First-principles data

Ga3TeSe2, freestanding sheet
functional: LDA
CBM depth below vacuum: 4.2 eV